Calculated properties

| Formula | Symmetry | Method | Result |
|---|---|---|---|
| KCaGeBr5 | C2/c, monoclinic | r2SCAN+rVV10 | m* of holes at 13° from the normal to (100) 0.48 m_0; effective mass of holes at 13° to the c-axis 3.7 m_0; hole effective mass along b 8.1 m_0 |
| SrIn2As2 | P2/m, monoclinic | r2SCAN+rVV10 | mh* normal to the bc plane 0.24 m_0; hole effective mass along b 0.71 m_0; effective mass of holes in the c direction 2.4 m_0 |
| Rb3La2NpS6 | C2/m, monoclinic | r2SCAN+rVV10 | mh* along a 18 m_0; hole effective mass along b 23 m_0 |
| BaCu6Ge2S8 | Pbcm | DFT-r2SCAN | mh* along a 1.3 m_0; effective mass of holes in the c direction 2.0 m_0; hole effective mass along b 5.3 m_0 |
| AgGaIBr3 | P1, triclinic | r2SCAN+rVV10 | hole effective mass mh* at 11° to the [1−10] axis 1.0 m_0; hole effective mass mh* at 19° to the [111] axis 2.6 m_0; hole effective mass mh* at 8° to the [11−1] axis 6.2 m_0 |
| Y2AlVO6 | P21/c, monoclinic | r2SCAN+U | m* of holes at 7° from the a-axis 5.2 m_0; effective mass of holes at 7° to the ab-plane normal 8.7 m_0; hole effective mass along b 46 m_0 |
| Rb3GaS3 | C2/m, monoclinic | r2SCAN+rVV10 | hole effective mass mh* at 8° to the [101] axis 3.8 m_0; hole effective mass along b 8.7 m_0; hole effective mass mh* at 16° to the [10−1] axis 15 m_0 |
| selenium monosulfide | C2, monoclinic | r2SCAN+rVV10 | hole effective mass along b 0.57 m_0; effective mass of holes at 35° to the c-axis 1.1 m_0; m* of holes at 35° from the normal to (100) 1.7 m_0 |
| RbNaB2Br8 | R-3, rhombohedral | r2SCAN+rVV10 | hole effective mass mh* in the (001) plane 6.4 m_0; effective mass of holes in the c direction 4.2 m_0 |
| BiUSe4 | C2/m, monoclinic | r2SCAN+rVV10 | effective mass of holes at 2° to the c-axis 1.3 m_0; m* of holes at 2° from the normal to (100) 6.0 m_0; hole effective mass along b 6.1 m_0 |
| RbLiSnAs2 | C2/m | r2SCAN+rVV10 | hole effective mass along b 0.33 m_0; mh* along a 3.8 m_0 |
| KNbS6 | Cc | DFT-r2SCAN | m*h (∥ [10−1]) 2.5 m_0; hole effective mass mh* at 5° to the [101] axis 3.8 m_0; hole effective mass along b 35 m_0 |
| Rb6OTe2 | P-3m1, trigonal | r2SCAN+rVV10 | hole effective mass mh* in the (001) plane 20 m_0; effective mass of holes in the c direction 17 m_0 |
| Rb2PdSe16 | P-4b2, tetragonal | r2SCAN+rVV10 | hole effective mass mh* in the (001) plane 0.76 m_0; effective mass of holes in the c direction 2.5 m_0 |
| NaTaVO5 | C2/c, monoclinic | r2SCAN+U | hole effective mass mh* at 4° to the [101] axis 6.9 m_0; hole effective mass along b 35 m_0 |
| Rb2KNbOF5 | I4mm | DFT-r2SCAN | hole effective mass mh* in the (001) plane 17 m_0 |
| AmTiO3Cl | C2/m, monoclinic | DFT-r2SCAN | hole effective mass along b 6.2 m_0; hole effective mass mh* at 16° to the [101] axis 6.6 m_0; hole effective mass mh* at 13° to the [10−1] axis 11 m_0 |
| BaLaSe2F | P4/nmm, tetragonal | r2SCAN+rVV10 | hole effective mass mh* in the (001) plane 1.2 m_0 |
| CuMnIO6 | P42nm, tetragonal | DFT-r2SCAN | hole effective mass mh* in the (001) plane 2.9 m_0; effective mass of holes in the c direction 10 m_0 |
| Gd3YAl4O12 | Pm, monoclinic | DFT-r2SCAN | effective mass of holes at 16° to the ab-plane normal 2.5 m_0; hole effective mass along b 3.5 m_0; m* of holes at 16° from the a-axis 4.3 m_0 |
| Rb2Mo3O9(SeO3) | P63, hexagonal | DFT-r2SCAN | hole effective mass mh* in the (001) plane 34 m_0; effective mass of holes in the c direction 18 m_0 |
| CaBeO2 | P3121, trigonal | DFT-r2SCAN | hole effective mass mh* in the (001) plane 5.0 m_0; effective mass of holes in the c direction 1.9 m_0 |
| CaCu4S3 | Cmcm | DFT-r2SCAN | mh* along a 0.23 m_0; effective mass of holes in the c direction 1.9 m_0; hole effective mass along b 3.2 m_0 |
| Cs5BrCl4 | I4/m | r2SCAN+rVV10 | effective mass of holes in the c direction 0.58 m_0 |
| LiYI4 | C2/m, monoclinic | r2SCAN+rVV10 | m* of holes at 9° from the a-axis 0.65 m_0; effective mass of holes at 9° to the ab-plane normal 3.4 m_0; hole effective mass along b 5.4 m_0 |
| Bi2CmO4I | P4/mmm | DFT-r2SCAN | hole effective mass mh* in the (001) plane 1.4 m_0 |
| YP3O9 | C2221 | DFT-r2SCAN | hole effective mass along b 1.8 m_0; mh* along a 3.1 m_0 |
| MnNbO4 | C2/m | r2SCAN+U | hole effective mass mh* at 28° to the [101] axis 2.2 m_0; hole effective mass along b 3.2 m_0 |
| Cs2CePm2Se6 | C2/m, monoclinic | r2SCAN+rVV10 | m* of holes at 4° from the a-axis 1.0 m_0; hole effective mass along b 1.3 m_0; effective mass of holes at 4° to the ab-plane normal 7.8 m_0 |
| SrSn2Br6·5H2O | C2/c, monoclinic | r2SCAN+rVV10 | hole effective mass mh* at 3° to the [10−1] axis 2.1 m_0; hole effective mass along b 5.9 m_0; hole effective mass mh* at 26° to the [101] axis 10 m_0 |
| CoCr2Se4 | C2/m, monoclinic | DFT-r2SCAN | hole effective mass along b 0.62 m_0; effective mass of holes at 5° to the ab-plane normal 0.78 m_0; m* of holes at 5° from the a-axis 1.6 m_0 |
| TlPaBr6 | C2/m, monoclinic | r2SCAN+rVV10 | hole effective mass along b 1.2 m_0; m* of holes at 4° from the normal to (100) 3.0 m_0; effective mass of holes at 4° to the c-axis 11 m_0 |